rhombohedral Y2Rh3Ge in R-3m was studied in r2SCAN, where its v_F (rms) equals 4.97 10⁵ m/s, its a-axis plasma frequency equals 3.48 eV, its plasma frequency for light polarized along b equals 3.48 eV and its c-axis plasma frequency equals 5.74 eV.

tetragonal Hf3Te in I-4 was studied in r2SCAN, where its v_F (rms) equals 1.80 10⁵ m/s, its a-axis plasma frequency equals 1.60 eV, its plasma frequency for light polarized along b equals 1.60 eV and its c-axis plasma frequency equals 1.17 eV.